Simulation summary

With rev-vdW-DF2, we obtain for Al(N(CH3)2)(CH3) adsorbed on Al-terminated Al3Ta(110) a shortest Al–Ta bond length between adsorbate and surface of 2.72 angstrom, a nearest-neighbour distance from adsorbate Al to surface Al of 2.81 angstrom, a shortest N–Al bond length between adsorbate and surface of 2.01 angstrom, an Al–C bond distance in the adsorbate of 1.98 angstrom, an Al–N bond distance in the adsorbate of 1.99 angstrom and a C–N bond distance in the adsorbate of 1.48 angstrom.